Simulation summary

| formula | space group | case | functional | DOS near E_F (about ±0.4 eV) [states/eV per atom] |
|---|---|---|---|---|
| Al3Ni4Hf | P4/mmm | - | MS0 | 0.512 |
| Si3CGe2 | Cm | neutral silicon vacancy (site 3 of 3), 36-atom host supercell | MVS | 0.157 |